First-principles data

HSE06 predicts that a (001)-cut slab of AuCuIn (film thickness ~14 Å, plane indexed on the ordered lattice, Pd replacing the outermost In atoms) (remark: doubtful) has a density of states N(E) averaged over approximately EF ± 0.2 eV of 0.308 states/eV per atom.
r2SCAN predicts that a neutral vacant cobalt site (next to 4 Co and 4 Fe) in FeCo2 [P4/mmm, tetragonal] (supercell of 24 atoms) has an average displacement of first-nearest-neighbor atoms away from the defect site of -0.083 Å and a maximum atomic displacement in the host lattice of 0.098 Å.
r2SCAN predicts that Mg2CdHgZn2Te6 [C2, monoclinic] has a harmonic average of the effective mass of holes over crystal directions of 0.287 m_0 and an energy of mixing ΔE_mix (reference states: MgHgZnTe3 and MgCdZnTe3, both in space group Imm2) of 0.356 meV atom⁻¹.
LDA gives tin-site lithium in 2H-tin(IV) sulfide [P-3m1, trigonal] (doped with 16.7% lithium) (remark: doubtful: the moment doesn't fit the electron count, so bands are partly filled on this k-mesh) a calculated max. energy gap near EF of 0.476 eV and a calculated gap between the highest occupied and lowest unoccupied levels of 0.000 eV. Experimentally, undoped SnS2 (2H, P-3m1) has a band gap of 2.2 eV (indirect).
PBEsol predicts that antimony-site arsenic (site 4 of 6) in In2GaAl3Sb6 [Pm, monoclinic] (substituted fraction x = 1/24) has an energy of substitution of -0.35 eV.
r2SCAN+D3(BJ)-ATM gives a neutral gallium interstitial in In3GaAs4 [Pmm2, orthorhombic] (supercell of 32 atoms) a calculated gap between the highest occupied and lowest unoccupied levels of 0.000 eV.
HSE06 predicts that Ta3TiV2C6 [P3m1, trigonal] has a density of states N(E) averaged over approximately EF ± 0.4 eV of 0.313 states/eV per atom.
Stillinger-Weber (force field) gives Cd3Zn2SeS4 [Cm, monoclinic] an average volume per atom of 23.1 Å³/atom.
PET-OMat-S (machine-learned potential) predicts that CdPbSn2Be2Se6 [Pm, monoclinic] has a formation enthalpy of -0.49 eV atom⁻¹.
HSE06 predicts that a (11-20) slab of Co3PdNi2 [P3m1, trigonal] (3.8 Å thick layer) (remark: doubtful: it includes the strain energy of another functional's geometry) has a surface energy σ of 1.37 J m⁻².
optB88-vdW gives Cd3Hg2Se5 [Imm2] a calculated gap between the highest occupied and lowest unoccupied levels of 0.000 eV.
r2SCAN gives Hf15Te10Br2 [Cm, monoclinic] (widely separated impurity pair) a cell parameter a of 15.14 Å, a unit-cell parameter b of 11.17 Å, a c of 10.68 Å and a shortest Br–Br distance of 4.938 Å.